Simulation summary

| Formula | Symmetry | System | Theory | Remark | Result |
|---|---|---|---|---|---|
| ReSSe | - | 2D sheet, on the lattice of WSSe | DFT-r2SCAN | doubtful | work function 4.3 eV |
| η2-AlCu | C2/m | +1.6% uniaxial strain along [100] | DFT-PBEsol | - | longest Cu bond length in the first coordination shell 2.743 Å; average transverse strain -0.376 % |
| Mg4GeSiO8 | P3m1 | +1.6% uniaxial strain along [0001] | rigid-ion Morse (force field) | - | V/N 11 A^3/atom |
| Sc4YN5 | I4/mmm | - | DFT-PBE | - | electronic density of states near the Fermi level (within about 0.2 eV) 0.021 states/eV per atom |